Computed values

formula	space group	case	method	remark	result
HfZrO4	Pc	Sr on Hf's site next to a vacancy of O, polar orthorhombic phase, Hf and Zr in alternate (001) planes, charge -1, spin 1/2, on the O site with 2 Hf and 1 Zr at a mean 2.11 Å, about C1 symmetry, nucleus: Sr with 7 O at 2.33 to 2.89 Å, part of the defect, 3.67 Å from the atom with the most spin	PBEsol on HSE06 geometries	the sign means little, as η is near 1	quadrupole coupling eQVzz/h of ⁸⁷Sr 66.6 MHz
bare Cu(111)	-	surface Cu atom (bonded to 9 Cu, and to C of the adsorbate; 0.1 Å above the adsorbate-free surface's top heavy atom; one of 3 alike) beside the adsorbed product of the step W(CO)6 → W(CO)5* + CO*, coverage 1.14 per nm²	r2SCAN+rVV10	the product may have lower forms	shortest bond length Cu-Cu 2.50 Å; longest bond length Cu-Cu 2.56 Å; bond length Cu-C (to the adsorbate) 2.02 Å
LiNbO3-type lithium tantalate	-	point defect Ti(Li)	HSE06	less sure for a partly filled d or f shell; a charge may not be stable; the host's gap is unsure; this method missed its lab check	transition level below conduction band (+1/0) 0.31 eV; transition level below conduction band (0/-1) 0.15 eV
amorphous oxide with a metal composition of In:Ga:Zn = 4:1:1	-	In atom (bonded to 5 O; to 6 O without the defect; 2.71 Å from the defect) at an O vacancy (charge 0; the missing O was bonded to 4 In; nearest metals In at 1.9 Å, In at 2.2 Å, In at 2.3 Å, In at 2.7 Å and In at 3.9 Å)	HSE06 on r2SCAN geometries	such values missed their lab check, which had only other elements; a learned potential made the glass	quadrupole coupling C_Q of ¹¹⁵In -191 MHz
amine-functionalized monoclinic HfO2(001) bearing 3.8 bridging NH2 and 3.8 bridging OH groups per square nanometer	-	N atom (in F2N; bonded to 2 F, and to N of the surface) of reacted NF3 (split into F2N (on N) and F (on Hf)), coverage 0.95 per nm²	r2SCAN ΔSCF on r2SCAN+rVV10 geometries	not checked against measurements; the surface is metastable, as it has a lower form; other products may be lower; less sure, as electrons probably drifted into a level that the hole pulls down	core-level N 1s binding-energy shift (relative to N bonded to 3 F in gaseous NF3) -4.27 eV; final-state (screening) part of the N 1s shift (relative to N bonded to 3 F in gaseous NF3) -2.10 eV
the transition state of the gas-phase oxidative addition Pt(acac)2 + CH4 → PtH(acac)2(CH3)	-	singlet path, step 1 of 2; acac: acetylacetonate	ωB97X-D3(BJ)	-	magnitude of the imaginary frequency 146 cm-1; total Hirshfeld charge on the first reactant's atoms -0.06 e
wurtzite gallium nitride	-	Al(Ga)-Mg(Ga) associate, charge 0, spin 1/2, about C1 symmetry, nucleus: N with 3 Ga at 1.90 to 1.91 Å and 1 Mg at 2.04 Å, 3.34 Å from the atom with the most spin	PBEsol on HSE06 geometries	may not be the lowest state of this charge; not fully relaxed; the cell is far too small for this state; not a gapped ground state in this method	isotropic ¹⁴N hyperfine coupling a 0.59 MHz; axial ¹⁴N hyperfine coupling b (A∥ = a + 2b) 1.21 MHz; quadrupole coupling eQVzz/h of ¹⁴N -1.75 MHz; net spin on the atom (in its Voronoi cell) 0.031 electrons
aqueous reaction in which the HO2⁻ anion oxidizes the germanium–silicon bond of the SiGe model cluster GeH2(SiH3)-SiH3	-	4 further explicit waters, etchant at 1 mol/L, an alternative to the lowest path found, multistep oxidation	ωB97M-V/SMD//B3LYP-D4	this method missed its lab check; ωB97M-V's barriers for Ge and SiGe are far above those from measured etch rates	Gibbs energy barrier at 25 °C (largest rise from the reactants or any minimum reached first) 50.3 kJ/mol
SiC (silicon carbide)	No. 186	primary knock-on carbon atom, 4H polytype, on one of the polytype's inequivalent sites, bonded to 4 Si, 192-atom cell at 0 K, kicked along [0.45 0.55 -1 0.12], 26° from pointing at a bonded neighbour, on a line that passes 0.8 Å from the C atom 3.0 Å ahead	r2SCAN molecular dynamics	not checked against measurements; from the kinematics of one head-on collision with a free atom	minimum Xe ion energy to give the threshold recoil (for any lasting damage) 160 eV; minimum electron energy to give the threshold recoil (for any lasting damage) 221 keV
bare C54-TiSi2(001)	-	Zn atom (bonded to 2 C, and to 2 Si and 2 Ti of the surface) of intact adsorbed ZnMe2, coverage 0.64 per nm²	PBEsol ΔSCF on r2SCAN+rVV10 geometries	its lab check passed, but had no case like this; the thin slab distorts; the surface is metastable, as it has a lower form; its calibration, in a metal, may not carry over	core-level Zn 2p3/2 binding energy (from the Fermi level, calibrated to one measured line) 1021.58 eV
amorphous Ga-Zn mixed oxide with a molar Ga-to-Zn ratio of 1:1	-	Ga atom (with a share of the trapped electrons; neighbours O at 1.84, 1.89 and 1.94 Å; nearest metal Ga at 2.47 Å; 4.33 Å from the defect) at interstitial H (charge -1; as a hydroxyl; nearest metals Zn at 2.4 Å, Zn at 2.5 Å, Ga at 2.6 Å, Zn at 2.7 Å and Ga at 2.9 Å)	HSE06 ΔSCF on r2SCAN geometries	not checked against measurements; a learned potential made the glass; metals trap two of the electrons; without the cell's charged background, about 0.2 eV higher per unit of positive charge	core-level Ga 2p binding-energy shift (relative to its element's mean in the defect-free film) -0.74 eV
short-circuited Pt(111)/wurtzite Al0.67Sc0.33N(0001)/Pt(111) capacitor	-	8 cation planes thick, ordered alloy with zigzag chains of the rarer cation, fcc Pt strained to fit the film, abrupt single-domain model, polarized from bottom to top, with one added H atom in the layer of cation plane 3 from the bottom, one per 55 Å², neutral cell	r2SCAN+rVV10	not checked against measurements	distance from the added H to the nearest Sc (after relaxation) 2.18 Å; distance from the added H to the nearest N (after relaxation) 1.03 Å; distance from the added H to the nearest Al (after relaxation) 2.10 Å
vapor-phase conversion of YCl3 and SiH(CH3)3 into YHCl2 and SiCl(CH3)3 by exchange of ligands	-	-	collision-limit rate theory on PW6B95-D3(BJ)//ωB97X-D3(BJ)	not checked against measurements; no saddle was found, and the real rate may be far lower	log10 of an upper bound on the rate constant in cm³ molecule⁻¹ s⁻¹ (100 °C, high-pressure limit) -25.6; log10 of an upper bound on the rate constant in cm³ molecule⁻¹ s⁻¹ (200 °C, high-pressure limit) -22.0; log10 of an upper bound on the rate constant in cm³ molecule⁻¹ s⁻¹ (300 °C, high-pressure limit) -19.6; log10 of an upper bound on the rate constant in cm³ molecule⁻¹ s⁻¹ (400 °C, high-pressure limit) -17.9
an O vacancy with added N near the interface of orthorhombic HfO2(100) on amorphous SiO2	-	0.3 Å into the orthorhombic HfO2 from interface 1	TASK	one site in one model; a metastable level in HSE06; the same calculation in HSE06 missed its lab check	transition level above valence band of orthorhombic HfO2 (0/-1) 1.43 eV
bare Ge(100) p(2×2) surface with tilted dimers	-	Si atom (bonded to O and 3 C) of intact adsorbed SiMe3(OMe), coverage 0.78 per nm²	PBEsol ΔSCF on r2SCAN+rVV10 geometries	its lab check passed, but had no case like this	core-level Si 2p3/2 binding energy (from the vacuum level of the adsorbate-free surface, calibrated to one measured line) 106.43 eV
amorphous In-Ga mixed oxide with a molar In-to-Ga ratio of 1:1	-	O atom (bonded to 1 In and 2 Ga; 3.65 Å from the defect) at an O vacancy holding one H (charge -1; as H on metal; the missing O was bonded to 4 In; nearest metals In at 2.0 Å, In at 2.1 Å, In at 2.3 Å, In at 2.4 Å and In at 3.8 Å)	HSE06 on r2SCAN geometries	such values missed their lab check; a learned potential made the glass; it may ionize in a larger cell; metals trap two of the electrons, and in HSE06 such forms are almost never as stable as charge +1	quadrupole coupling C_Q of ¹⁷O 3.73 MHz
interstitial O near the interface of SiO2 on 4H-SiC(11-20)	-	7.4 Å into the 4H-SiC from interface 2, bonded to 1 C + 2 Si at charge +2, bonded to 4 Si at charge -2	r2SCAN	one site in one model; its depth differs with its charge; the same calculation in HSE06 missed its lab check	transition level above valence band of 4H-SiC (0/-2) 2.10 eV
amorphous In-Zn oxide (In:Zn = 5:1)	-	Zn atom (bonded to 5 O; to 4 O without the defect; 2.47 Å from the defect) at interstitial H (charge -1; as a hydroxyl; nearest metals In at 2.4 Å, Zn at 2.5 Å, In at 2.7 Å, In at 2.9 Å and In at 2.9 Å)	r2SCAN	such values missed their lab check; a learned potential made the glass; it may ionize in a larger cell; metals trap two of the electrons, and in HSE06 such forms are almost never as stable as charge +1	quadrupole coupling C_Q of ⁶⁷Zn -20.7 MHz; field-gradient asymmetry η 0.60
OH-terminated α-cristobalite SiO2(101) with 4.9 single Si-OH groups per nm²	-	band of the bend of OH bonded to Si (mixed with the Si-O stretch of OH bonded to Si; motion of the slab's own bonds; 2 modes per cell) at the reacting site before the step O-HfI3* + H → O-HfI2* + HI (earlier: HfI4 binds at O-H and loses I as HI), 1.6 nm² cell	PBEsol	not checked against measurements; less sure, as it couples to atoms that were held; rough, from few k-points	infrared intensity (per cell, summed over both in-plane directions) 740 km/mol
otherwise H-covered Si(110)	-	band of the Si-H stretch of SiH bonded to three Si (2 modes per cell) beside the reacting site before the step AsH3(g) → AsH2* + H* (at two bonded surface atoms (bare Si and bare Si)), 1.3 nm² cell	r2SCAN+rVV10	not checked against measurements	infrared intensity (per cell, field normal to the surface) 21 km/mol
wurtzite aluminum nitride	-	point defect Au(Al), charge -2	HSE06 (partly with r2SCAN force constants) + T-matrix	not checked against measurements; the defect's scattering is probably a little low; a charged defect's resonance can depend on the cell's size; from a small supercell, whose images affect the defect strongly	lowest resonant phonon-scattering frequency (sharp or broad, from the scattering phase shifts) 1.2 THz
Rh (rhodium)	No. 225	Ta randomly substituted for Rh, 12.0 per 100 lattice sites	r2SCAN on PBEsol geometries	-	density of states at the Fermi level 1.0 states/(eV atom)
amorphous InGaZnO4	-	reaction Ga-O + CH3OH → Ga-OCH3 + H-O of one molecule with one Ga-O bond, at one 2.01 Å bond picked as typical, with the attacked Ga bonded to 5 O, and the leaving O to 2 Ga and 2 Zn at angles of 89°, 106° and 126° to the bond	rev-vdW-DF2 on r2SCAN+rVV10 geometries	the same calculation in r2SCAN+rVV10 missed its lab check on reaction energies; a learned potential made the glass; other bonds change too; the search is unsure in glasses with a metal; the molecule falls apart with no barrier; includes a lasting rearrangement of the glass	reaction energy (from the free gas and the empty glass, negative if favourable) 1.85 eV
interstitial O near the interface of amorphous HfO2 on monolayer WSe2	-	0.2 Å into the monolayer WSe2 from interface 1, bonded to 1 Hf + 1 Se at charge 0, bonded to 3 Hf at charge -2	HISS	one site in one model; the defect moves or rebonds away from this site; not converged with the cell's size; its depth differs with its charge; the same calculation in HSE06 missed its lab check	effective correlation energy U (charge -1) -2.60 eV